Computed values

HSE gives B2PAs (space group R3m, #160) (under biaxial strain of -1.2% in the (10-10) plane) a computed band gap of 1.63 eV. AM05 gives Fe (space group Fm-3m) (spins up-up-down-down) a density of states within about 0.4 eV of the Fermi level of 1.379 states/eV per atom and a largest spin moment on one atom of 1.218 μB. As measured, Fe (γ, Fm-3m) has an ordered moment of 0.7 μB (for Fe, neutron diffraction). GGA-PBEsol predicts that NiCoFe5 (space group R3m, #160) (remark: doubtful) has a volume of 10.1 Å³/atom. GGA-PBEsol gives Ni5FeAs (space group P4/mmm, #123) (P = 5 GPa) a volume of 11.4 Å³/atom. HSE predicts that Al4La3Ge2 (space group C2/m, #12) has a lowest optical phonon at the zone centre (negative if imaginary) of 75.70 cm⁻¹. r²SCAN gives ZrHfB (space group P2/m, #10) (under biaxial strain of +0.8% in the (001) plane) a volume of 16.8 Å³/atom. HSE gives Mg3Cd3S2Se4 (space group P3m1, #156) a computed band gap of 2.26 eV. DSH gives AgLa2LiO2Te2 (space group P-4m2, #115) a computed smallest direct gap of 3.266 eV.